DFT results

With optB88-vdW//r²SCAN+rVV10, we obtain for the reaction MoO2Cl2 → MoOCl2* + O* at a full inhibitor layer of butanal (bound by butanal → C4H7O* + ½ H2; 3.8 per nm²) on pristine Ru(0001) (1.57 nm² periodic slab model) (remark: not checked against measurements; the inhibitors move aside, over an unknown barrier) a reaction energy before product desorption, relative to the separated reactants of -1.48 eV.